{"formula": "cubic ZnIrSc₂", "sg": "Fm3̄m", "xc": "r²SCAN", "density of states N(E) averaged over approximately EF ± 0.2 eV [states/eV per atom]": 0.507, "average vF [10⁵ m/s]": 5.456, "polarization-averaged intraband plasma energy [eV]": 4.874, "directionally averaged resistivity–mean free path product [10⁻¹⁶ Ω m²]": 11.64}
{"formula": "tetragonal Ni₂SrSi₂", "sg": "I4/mmm", "case": "-3.6% biaxial strain parallel to (001), zero out-of-plane strain", "xc": "PBEsol", "density of states N(E) averaged over approximately EF ± 0.2 eV [states/eV per atom]": 0.616, "elastic strain energy [meV atom⁻¹]": 35.22, "average in-plane normal stress (+ tensile, − compressive) [GPa]": -10.35}
{"formula": "monoclinic Ba₂N₂F", "sg": "C2/c", "case": "(001) plane strained biaxially by +2%", "xc": "r2SCAN+SOC", "density of states N(E) averaged over approximately EF ± 0.2 eV [states/eV per atom]": 0.364}
{"formula": "tetragonal Pd₂Ti₃Hf", "sg": "P4mm", "xc": "LDA", "density of states N(E) averaged over approximately EF ± 0.2 eV [states/eV per atom]": 0.644}
{"formula": "tetragonal PdMoV", "sg": "P4/nmm", "xc": "PBEsol", "density of states N(E) averaged over approximately EF ± 0.2 eV [states/eV per atom]": 0.907, "VRH shear modulus G [GPa]": 79.71, "E_VRH [GPa]": 214.6, "single-crystal elastic constant C11 [GPa]": 328.7, "single-crystal elastic constant C12 [GPa]": 209.4, "single-crystal elastic constant C13 [GPa]": 175.3}
{"formula": "B19 PtV", "case": "+1.6% axial strain in the [010] direction", "xc": "r2SCAN+SOC", "density of states N(E) averaged over approximately EF ± 0.2 eV [states/eV per atom]": 0.967, "average vF [10⁵ m/s]": 3.063, "elastic strain energy [meV atom⁻¹]": 5.057, "σ (uniaxial, tension positive) [GPa]": 7.147}
{"formula": "hexagonal GaHf₂N", "sg": "P6₃/mmc", "xc": "MS1", "density of states N(E) averaged over approximately EF ± 0.2 eV [states/eV per atom]": 0.281}
{"formula": "TiTa2", "sg": "I4/mmm", "case": "on the lattice of TiV2", "xc": "HSE06", "density of states N(E) averaged over approximately EF ± 0.2 eV [states/eV per atom]": 1.270, "average vF [10⁵ m/s]": 4.761}
{"formula": "orthorhombic AgHf", "sg": "Pmma", "xc": "HSE03+SOC", "density of states N(E) averaged over approximately EF ± 0.2 eV [states/eV per atom]": 0.867, "average vF [10⁵ m/s]": 3.857}
{"formula": "tetragonal Fe₂SiGe", "sg": "P4/mmm", "xc": "r2SCAN+SOC", "density of states N(E) averaged over approximately EF ± 0.2 eV [states/eV per atom]": 0.160}
{"formula": "antiperovskite AuCa₃N", "xc": "LDA", "density of states N(E) averaged over approximately EF ± 0.2 eV [states/eV per atom]": 0.487}
{"formula": "rhombohedral ZnNiAgLa", "sg": "R3m", "case": "in the unit cell of LaRhNiZn", "xc": "r2SCAN+SOC", "density of states N(E) averaged over approximately EF ± 0.2 eV [states/eV per atom]": 0.581, "average vF [10⁵ m/s]": 4.467}